Crystal & Symmetry & Case & Method & Remark & Isotropic part of the ²⁹Si hyperfine tensor [MHz] & b(²⁹Si) (A∥ = a + 2b) [MHz] \\
\hline
quartz (SiO$_{2}$) & P3$_{2}$21 & aluminum–copper complex (Al$_{\mathrm{Si}}$–Cu$_{\mathrm{i}}$), charge +1, spin 1/2, about C1 symmetry, nucleus: Si with 4 O at 1.59 to 1.64 Å, 2.8 Å from the atom with the most spin & HSE06 hybrid DFT & the isotropic part lacks core polarization & 2.81 & 0.55 \\